Calculated properties

Within PET-OMat-S (machine-learned potential), trigonal ordered Zr0.5Ti0.5SnC2 (P3m1) is found to have an elastic modulus C44 of 27.70 GPa, a Poisson's ratio ν_H in the Hill approximation of 0.335, a v_L (polycrystal) of 5.924 km/s, a S-wave velocity of the polycrystalline material of 2.952 km/s and a θ_D from the mean sound velocity of 393.2 K.
tetragonal SrAg2S2 (I41/amd) (+2% [110] uniaxial strain, lateral dimensions fixed) was studied in PET-OMat-S (machine-learned potential) (remark: without LO-TO splitting), where its maximum zone-center phonon frequency (no LO-TO splitting) equals 327 cm⁻¹.